DFT results

Task: estimate the r2SCAN molecular dynamics result for a recoiling Te atom in Sb2Te3 (tetradymite structure, bonded to 3 Sb, 140-atom cell at 0 K, at r2SCAN+rVV10's lattice, kicked about 3° off [000-1], 121° from pointing at a bonded neighbour, on a line that passes 2.2 Å from the Sb atom 4.8 Å ahead) (remark: not checked against measurements; an atom ends near the limit at which its site counts as vacant).
Answer: minimum recoil energy to create a vacancy–interstitial pair of either the recoiling atom or another atom 11.4 eV

Task: estimate the ωB97M-V/C-PCM//B3LYP-D4 result for Ge–N bond breaking by OH⁻(aq) in the GeF₃-NH₂ cluster model of an oxidized Ge nitride surface (1 M etchant, 3 more waters treated explicitly, associative channel) (remark: this method missed its lab check).
Answer: Gibbs free energy of the fourth transition state (Ge-N bond cleavage) relative to the separated reactants at 25 °C -101.4 kJ mol⁻¹ and ΔGPC relative to isolated reactants (T = 25 °C) -130.1 kJ mol⁻¹

Task: estimate the r2SCAN+rVV10 result for the band of the symmetric C-H stretch of CH2 bonded to two C (one mode per cell) at the reacting site after the step N-H* + Ru(EtCp)(dmpd) → N-Ru(EtCp)* + Hdmpd (dmpd = 2,4-dimethylpentadienyl) on β-Si₃N₄(0001) with NH₂ and NH coverages of 6.0 and 6.0 nm⁻² (lateral cell size 1.5 nm²) (remark: the product may have lower forms).
Answer: mean bond distance of the stretching bonds 1.099 angstrom and Cartesian interatomic force constant along the bond 28.0 eV/Å²

Q: What does r2SCAN+rVV10 give for the reaction O-H* + Ni(iPr-amd)2 → O-Ni(iPr-amd)* + HiPr-amd (first ligand exchange; iPr-amd = N,N'-diisopropylacetamidinato) on hydroxylated α-Al₂O₃(0001) with 15.3 bridging OH/nm² (1.37 nm² slab cell) (remark: crowded by its periodic images)?
A: The R(H-N) in the transition-state geometry, new bond is 1.26 angstrom, the R(Ni-O) in the transition-state geometry, new bond is 2.75 angstrom, the d(O–H) at the TS (bond cleaved) is 1.28 angstrom, the TS bond length of the shorter of the two Ni–N bonds that are cleaved is 1.99 angstrom, the TS bond length of the longer of the two Ni–N bonds that are cleaved is 3.09 angstrom and the lower bound on ν‡ (imaginary mode, absolute value) is 956 cm^-1.

Q: What does r2SCAN+rVV10 on rescaled PBEsol geometries give for the open [11-2] step on the (111) surface of Co [Fm-3m, cubic] (obtained from the unreconstructed stepped (354) surface with single-layer steps and 9.8 Å terraces) (remark: such dipoles came out smaller than the few measured ones)?
A: The dipole moment per step-edge period μ_step (positive for a work function decrease) is 0.397 D.

Task: estimate the optB86b-vdW result for an antiparallel bilayer of H-WTe2 on SnS2 sliding from AbC AcA to AbC BaB stacking (sites lettered from the bottom, anions in capitals, strained to a common lattice) (remark: not checked against measurements; rough, as the gap is nearly or fully closed).
Answer: change in the electrostatic potential discontinuity, top-side minus bottom-side vacuum 62.1 mV and reversible 2D polarisation P⊥ (half the absolute change in perpendicular dipole moment per unit area) 0.275 pC/m

Task: estimate the HSE06 ΔSCF on r2SCAN geometries result for the Sc(Si)-P(Si) associate in 4H-SiC [P6₃mc, hexagonal] (4H polytype, charge 0, on the Si site with 4 C at 1.88 to 1.89 Å, atom: Sc with 4 C at 2.10 to 2.14 Å, part of the defect) (remark: such values missed their lab check, which had only other elements).
Answer: Sc 2p XPS chemical shift vs. Sc on the Si site (q = -1) 0.50 eV

Q: What does r2SCAN+rVV10 on r2SCAN geometries give for an extra Ni atom in amorphous In2O3 (mean over cells' lowest sites) (remark: not checked against measurements; a learned potential made the glass; charge or spin leaves the guest in some cells; an electronic state is unsure; a charge between them is left out, as it didn't stay on the guest; inside a band)?
A: The transition level ε(−/2+) measured from the VBM is 1.48 eV.

Q: What does harmonic transition-state theory on r2SCAN+rVV10//rev-vdW-DF2 give for the reaction Ti(N(CH₃)₂)2(NH₃)Cl₂* → Ti(N(CH₃)₂)2(NH₃)Cl* + Cl* on N/Ti-terminated TiN(100) (remark: the same calculation in rev-vdW-DF2 missed its lab check on barriers; a lower minimum than the products' lies just after the saddle)?
A: The log10 of the backward rate constant in site⁻¹ s⁻¹ at 300 °C and unit coverages is 10.2.

Task: estimate the r2SCAN-D4//ωB97X-D3(BJ) (ωB97X-V for some structures) result for the product complex (PC) for the silylation ReCl₅(g) + Si₂H₆(g) → Re(SiH₃)Cl₄(g) + SiH₃Cl(g) (2S+1 = 3) (remark: not checked against measurements; strong spin-orbit coupling is left out).
Answer: enthalpy relative to the separated reactants at 298 K -68.1 kJ mol⁻¹

Q: What does DFT (LDA) give for a bilayer of GaSe-type GaInSe2 (Se-In-Ga-Se from the bottom) on SnSe2 sliding from AbC AbbA to AbC BccB stacking (sites lettered from the bottom, anions in capitals, strained to a common lattice) (remark: not checked against measurements)?
A: The peak interlayer shear stress (out of AbC AbbA stacking) is 430 MPa.

Q: What does r2SCAN on r2SCAN+rVV10 geometries give for intact adsorbed AlEt2Cl on (101) surface of α-cristobalite SiO₂ with a single-silanol density of 4.9 nm⁻² (adsorption density 0.61 nm⁻²)?
A: The vacuum level with the adsorbate relative to that of the adsorbate-free surface is 0.20 eV.

Task: estimate the LAK on r2SCAN geometries result for a Ga atom (bonded to 4 O; 2.93 Å from the defect) at an O vacancy holding one H (charge +1; as H on metal; the missing O was bonded to 3 Ga; nearest metals Ga at 1.6 Å, Ga at 2.0 Å, Ga at 3.0 Å, Ga at 3.1 Å and Zn at 3.3 Å) in amorphous Ga-Zn mixed oxide with a molar Ga-to-Zn ratio of 5:1 (remark: such values missed their lab check; a learned potential made the glass; includes a lasting rearrangement of the glass).
Answer: ⁷¹Ga quadrupole coupling C_Q (eQV_zz/h) -18.0 MHz

Q: What does DFT-r2SCAN give for an O atom (bonded to 2 In and 1 Ga; 3.34 Å from the defect) (the lower in shift of 2 such) at an O vacancy with one H 3.4 Å away (charge -1; as H on metal; the missing O was bonded to 3 In and 1 Ga; the metals nearest to the vacant site are In at 1.5 Å, In at 2.0 Å, Ga at 2.2 Å, In at 3.3 Å and Ga at 3.6 Å) in amorphous In-Ga mixed oxide with a molar In-to-Ga ratio of 1:1 (remark: not checked against measurements; a learned potential made the glass; metals trap two of the electrons, and in HSE06 such forms are almost never as stable as charge +1; without the cell's charged background, about 0.2 eV higher per unit of positive charge; with the core hole its sign may differ)?
A: The O 1s binding energy shift in the initial-state approximation, relative to the O mean in the pristine film is -0.15 eV and the initial-state O 1s core-level binding energy shift relative to the same atom in the defect-free structure is -0.34 eV.

Task: estimate the HSE06 + transition-state theory with r2SCAN prefactors result for an O vacancy in amorphous In-Ga-Zn oxide (In:Ga:Zn = 1:3:2) (168-atom sample no. 1) (remark: a learned potential made the glass; not checked against measurements; corrected for the glass's own relaxation).
Answer: log10 of the defect diffusion coefficient in cm²/s at 100 °C, with the Fermi level at the CBM and trapping at charge 0 -22.5, log10 of the defect diffusion coefficient in cm²/s at 200 °C, with the Fermi level at the CBM and trapping at charge 0 -18.1, log10 of the defect diffusion coefficient in cm²/s at 300 °C, with the Fermi level at the CBM and trapping at charge 0 -15.2 and log10 of the defect diffusion coefficient in cm²/s at 400 °C, with the Fermi level at the CBM and trapping at charge 0 -13.2

Task: estimate the DFT-r2SCAN result for a Zn atom (bonded to 4 O; 3.33 Å from the defect) at an O vacancy holding two H (charge 0; as two H on metals; the missing O was bonded to 4 In; nearest metals In at 2.2 Å, In at 2.3 Å, In at 2.4 Å, In at 2.8 Å and Zn at 3.0 Å) in amorphous In-Ga-Zn-O (In:Ga:Zn = 2:1:3) (remark: not checked against measurements; a learned potential made the glass; with the core hole its sign may differ).
Answer: Zn 1s binding energy shift in the initial-state approximation, relative to the Zn mean in the pristine film 0.17 eV and initial-state Zn 1s core-level binding energy shift relative to the same atom in the defect-free structure 0.17 eV

Q: What does r2SCAN with HSE06 band edges give for substitutional vanadium on the niobium site in rhombohedral NbLiO₃ [R3c, rhombohedral] (chemical potentials referenced to the elemental phases) (remark: not checked against measurements)?
A: The formation energy with the Fermi level at midgap is 1.68 eV and the most stable charge state with the Fermi level at midgap is 0.00 e.

Q: What does HSE06 + transition-state theory with r2SCAN prefactors give for interstitial H in amorphous In-Hf oxide (In:Hf = 5:1) (mean over sites) (remark: a learned potential made the glass; not checked against measurements; only 7 of 18 sites gave a value; in r2SCAN it would probably ionise first at some sites; a larger cell would probably lower r2SCAN's barrier at some sites)?
A: The log10 k_hop(100 °C) in s⁻¹, minimum-Ea transfer of H from a metal cation to a lattice oxygen giving OH, charge state -1 is 2.7, the log10 k_hop(250 °C) in s⁻¹, minimum-Ea transfer of H from a metal cation to a lattice oxygen giving OH, charge state -1 is 5.6 and the log10 k_hop(400 °C) in s⁻¹, minimum-Ea transfer of H from a metal cation to a lattice oxygen giving OH, charge state -1 is 7.2.

Task: estimate the r2SCAN+rVV10 on rev-vdW-DF2 geometries result for an ordered monolayer of the carboxylic acid C12H25NO2 (R-COOH → RCOO* + H*, R = 11-aminoundecyl, H* on a surface anion) on adsorbate-free monoclinic ZrO₂(-111) surface (molecules packed at 2.25 per nm², 1 to a cell) (remark: this kind of calculation missed its lab check; such changes were mostly too negative).
Answer: change in work function after coating, taken as the vacuum-level step with band bending neglected -0.67 eV

Task: estimate the ωB97M-V//ωB97X-D3(BJ) result for the gas-phase reaction of HfI₄ with (CH₃)₂NNH₂ to form Hf(CH₃N(CH₃)NH)I3 by proton transfer and HI elimination (remark: this method missed its lab check on transition metals' reaction enthalpies).
Answer: 298 K reaction enthalpy -15.7 kJ mol⁻¹, ΔGr at 1 bar and 100 °C -9.7 kJ mol⁻¹, ΔGr at 1 bar and 200 °C -8.2 kJ mol⁻¹, ΔGr at 1 bar and 300 °C -7.0 kJ mol⁻¹ and ΔGr at 1 bar and 400 °C -6.0 kJ mol⁻¹

Q: What does DFT (LDA) give for polar orthorhombic (Pca21) Hf0.5Zr0.5O2 (clamped to the polar phase's (011) plane at 0% biaxial strain, in its own lowest orientation, one quasi-random Hf16Zr16O64 cell) (remark: not checked against measurements)?
A: The min(apc, bpc, cpc) is 4.997 angstrom, the middle pseudocubic lattice parameter is 5.014 angstrom and the largest of the three pseudocubic cell lengths is 5.198 angstrom.

Q: What does DFT-HSE06 give for a near-interface Ga dangling bond backed by three N, SiO₂ on the polar faces of Al₀.₂₅Ga₀.₇₅N (0.6 Å into the Al0.25Ga0.75N from interface 1, the metal face, (0001), of Al0.25Ga0.75N against SiO2, total charge 0, reaction: among the atoms of Ga• + H2O, a step that breaks Ga-O and O-H and forms Al-O, Ga-H, Ga-O and Ga-O) (remark: one path at one site in one model; an end point may not be fully relaxed; may include a change elsewhere in the stack; the reactants have a lower arrangement; not checked against measurements)?
A: The initial-state energy, EIS, with the lone neutral dangling bond and H₂O in the gas phase as the energy zero is -1.32 eV.

Task: estimate the DFT-HSE06 result for near-interface V_Ga, fully strained (pseudomorphic) Al₀.₂₅Ga₀.₇₅N on GaN(0001) (4.2 Å deep in GaN from interface 2, the N-polar (000-1) face of GaN in contact with Al₀.₂₅Ga₀.₇₅N, 4-fold N coordinated) (remark: one site in one model; a broken-symmetry spin state; this method missed its lab check).
Answer: effective electron correlation energy, U_eff, of the defect in charge state 0 0.67 eV

Task: estimate the DFT-r2SCAN result for a Zn atom (neighbours O at 1.99, 2.03, 2.03 and 2.05 Å; H at 2.02 Å; nearest metal Zn at 2.87 Å; 2.02 Å from the defect) at an O vacancy holding one H (charge 0; as H on metal; the missing O was bonded to 1 In, 1 Ga and 2 Zn; nearest metals In at 1.6 Å, Zn at 2.3 Å, Zn at 2.4 Å, Ga at 2.4 Å and Ga at 3.5 Å) in amorphous In-Ga-Zn oxide (In:Ga:Zn = 1:1:2) (remark: a learned potential made the glass; this form is never the stable one in HSE06).
Answer: s contribution to the local spin moment in the PAW sphere 0.003 electrons, atomic p spin population (PAW sphere) 0.003 electrons and on-site d spin population (PAW sphere) 0.006 electrons